## strontium platinum aluminum phosphide (Sr2Pt7AlP3) (I-4m2)
r²SCAN results
Sr 4d partial density of states at the Fermi level per eV per Sr atom: 0.16
Pt 5d partial density of states at the Fermi level per eV per Pt atom: 0.33
Al 3p partial density of states at the Fermi level per eV per Al atom: 0.10
P 3p partial density of states at the Fermi level per eV per P atom: 0.33

## nickel rhodium phosphide (NiRhP) (P-62m)
r²SCAN results
Ni 3d partial density of states at the Fermi level per eV per Ni atom: 0.30
Rh 4d partial density of states at the Fermi level per eV per Rh atom: 0.61
P 3p partial density of states at the Fermi level per eV per P atom: 0.23

## nickel copper silicide (Ni5CuSi3) (P63/mcm)
r²SCAN results
Ni 3d partial density of states at the Fermi level per eV per Ni atom: 0.46
Cu 3d partial density of states at the Fermi level per eV per Cu atom: 0.084
Si 3p partial density of states at the Fermi level per eV per Si atom: 0.24

## lanthanum ruthenium boride (LaRu2B6) (Immm)
r²SCAN results
La 5d partial density of states at the Fermi level per eV per La atom: 0.17
La 4f partial density of states at the Fermi level per eV per La atom: 0.12
Ru 4d partial density of states at the Fermi level per eV per Ru atom: 0.77
B 2p partial density of states at the Fermi level per eV per B atom: 0.16

## intermetallic Sc10Ga3Bi3 (P-62m)
r²SCAN results
Sc 3d partial density of states at the Fermi level per eV per Sc atom: 0.78
Ga 4s partial density of states at the Fermi level per eV per Ga atom: 0.004
Ga 4p partial density of states at the Fermi level per eV per Ga atom: 0.12
Bi 6s partial density of states at the Fermi level per eV per Bi atom: 0.007
Bi 6p partial density of states at the Fermi level per eV per Bi atom: 0.052

## intermetallic CaPd4Zn2Al (R-3m)
r²SCAN results
Ca 3d partial density of states at the Fermi level per eV per Ca atom: 0.32
Pd 4d partial density of states at the Fermi level per eV per Pd atom: 0.21
Zn 3d partial density of states at the Fermi level per eV per Zn atom: 0.010
Al 3p partial density of states at the Fermi level per eV per Al atom: 0.53

## cerium iron rhodium silicide (CeFeRhSi2) (I-4m2)
r²SCAN results
Ce 5d partial density of states at the Fermi level per eV per Ce atom: 0.41
Ce 4f partial density of states at the Fermi level per eV per Ce atom: 1.33
Fe 3d partial density of states at the Fermi level per eV per Fe atom: 0.76
Rh 4d partial density of states at the Fermi level per eV per Rh atom: 0.25
Si 3p partial density of states at the Fermi level per eV per Si atom: 0.16

## ZrRhSi (P21/m)
r²SCAN results
Zr 4d partial density of states at the Fermi level per eV per Zr atom: 0.72
Rh 4d partial density of states at the Fermi level per eV per Rh atom: 0.60
Si 3p partial density of states at the Fermi level per eV per Si atom: 0.28

## intermetallic MnPd6Ag3 (P21/m)
r²SCAN results
Mn 3d partial density of states at the Fermi level per eV per Mn atom: 0.083
Pd 4d partial density of states at the Fermi level per eV per Pd atom: 0.47
Ag 4d partial density of states at the Fermi level per eV per Ag atom: 0.054

## cobalt rhodium fluoride (CoRh2F11) (Iba2)
r2SCAN+U+rVV10 results
Co 3d partial density of states at the Fermi level per eV per Co atom: 0.29
Rh 4d partial density of states at the Fermi level per eV per Rh atom: 2.18
F 2p partial density of states at the Fermi level per eV per F atom: 0.29

## intermetallic CaMg2Au4Al (R-3m)
r²SCAN results
Ca 3d partial density of states at the Fermi level per eV per Ca atom: 0.50
Au 5d partial density of states at the Fermi level per eV per Au atom: 0.064
Al 3p partial density of states at the Fermi level per eV per Al atom: 0.48

## intermetallic Ba3Ag3Zn8 (Immm)
r²SCAN results
Ba 5d partial density of states at the Fermi level per eV per Ba atom: 1.01
Ag 4d partial density of states at the Fermi level per eV per Ag atom: 0.040
Zn 3d partial density of states at the Fermi level per eV per Zn atom: 0.007